DFT results

Al₃Ti₆C₂N (Cm) was studied in BLYP (remark: doubtful: it includes the strain energy of another functional's geometry), where its energy of mixing from Ti2AlN and Ti2AlC in the R3m structure equals -7.429 meV/atom.